Within TM, LaAlO [P4/nmm] is found to have a mean density of states in a window of roughly ±0.2 eV centred on E_F of 0.550 states/eV per atom.